{"formula": "SrCu₂O₂", "sg": "I4₁/amd", "case": "ε_biax = +3% in the (100) plane, all other strains zero", "xc": "DFT (r2SCAN)", "reciprocal of the direction-averaged inverse hole effective mass [m0]": 0.880, "ΔE vs. the undeformed cell [meV atom⁻¹]": 16.47, "⟨σ∥⟩ (tension positive) [GPa]": 5.759}
{"formula": "CsKZn2P2", "sg": "P-3m1", "xc": "DFT (r2SCAN)", "reciprocal of the direction-averaged inverse hole effective mass [m0]": 0.224, "Hill-averaged shear modulus GH [GPa]": 28.69, "E_VRH [GPa]": 69.66, "elastic constant C11 [GPa]": 113.9, "elastic constant C12 [GPa]": 30.17}